DFT results

Crystal & System & Theory & Remark & E$_{th}$ (thermochemical, 0 K) [eV] \\
\hline
the gas-phase dissociative electron attachment e⁻ + InOF → InO + F⁻ & - & ωB97M-V//ωB97X-D3(BJ) & not checked against measurements & 0.54 \\
the gas-phase dissociative electron attachment e⁻ + ZnCl(Me-amd) → ZnCl⁻ + Me-amd & Me-amd: N,N'-dimethylacetamidinato & PBE0-D3(BJ)//ωB97X-D3(BJ) & not checked against measurements & 1.50 \\
gas-phase dissociative electron attachment e⁻ + AlCl3(NHMe2) → AlCl2(NHMe2)⁻ + Cl & - & PBE0-D3(BJ)//ωB97X-D3(BJ) & not checked against measurements & 4.03 \\
dissociative electron attachment to gas-phase MgCl(SH) yielding Mg(SH)⁻ + Cl & - & B2GP-PLYP-D3(BJ)//ωB97X-D3(BJ) & not checked against measurements & 3.35 \\
gas-phase dissociative electron attachment e⁻ + AlCl(NEt2) → Al(NEt2) + Cl⁻ & - & B2GP-PLYP-D3(BJ)//ωB97X-D3(BJ) & not checked against measurements & -0.15 \\
the gas-phase ion-pair formation e⁻ + SiEtF3 → SiEtF2⁺ + F⁻ + e⁻ & - & PBE0-D3(BJ)//ωB97X-D3(BJ) & not checked against measurements & 11.11 \\
dissociative electron attachment to gas-phase GeH$_{2}$Br yielding GeH$_{2}$⁻ + Br & - & CCSD(T)//ωB97X-D3(BJ) & not checked against measurements & 1.32 \\
gas-phase DEA channel GaCl$_{3}$(OH$_{2}$) + e⁻ → GaCl$_{2}$(OH$_{2}$)⁻ (as loosely bound fragments) + Cl & - & ωB97M-V//ωB97X-D3(BJ) & not checked against measurements & 1.31 \\
gas-phase ion-pair formation e⁻ + Al(allyl)Me2 → AlMe2⁺ + allyl⁻ + e⁻ & - & B2GP-PLYP-D3(BJ)//ωB97X-D3(BJ) & not checked against measurements & 8.52 \\
dissociative electron attachment to gas-phase As(O)H yielding AsH⁻ + O & - & r²SCAN-D4//ωB97X-D3(BJ) & not checked against measurements & 3.51 \\
the gas-phase dissociative electron attachment e⁻ + YHEt2 → YEt2⁻ (rearranged) + H & - & B2GP-PLYP-D3(BJ)//ωB97X-D3(BJ) & not checked against measurements & 2.22 \\
gas-phase dissociative electron attachment e⁻ + AlMe2(OAc) → AlMe(OAc)⁻ + CH3 & - & CCSD(T)//ωB97X-D3(BJ) & not checked against measurements & 2.76 \\